Q: What does PBE0-D3(BJ) give for the gas-phase reaction As(hmds)3 → As(hmds)2 + hmds (hmds: bis(trimethylsilyl)amido)?
A: The As-N internuclear distance to the outgoing ligand in the undissociated reactant is 1.885 Å, the total Wiberg-Mayer bond order to the leaving ligand is 0.86, the relaxed force constant (1/compliance constant) of the scissile bond is 233 N/m, the atoms-in-molecules (AIM) charge on the leaving ligand in the reactant is -0.50 e and the ΔE_elec for dissociation into unrelaxed fragments is 324 kJ/mol.

Task: estimate the PBE0-D3(BJ) result for the gas-phase reaction As(NMe2)3 → As(NMe2)2 + NMe2.
Answer: As-N internuclear distance to the outgoing ligand in the undissociated reactant 1.865 Å, total Wiberg-Mayer bond order to the leaving ligand 0.84, relaxed force constant (1/compliance constant) of the scissile bond 282 N/m, atoms-in-molecules (AIM) charge on the leaving ligand in the reactant -0.48 e and ΔE_elec for dissociation into unrelaxed fragments 271 kJ/mol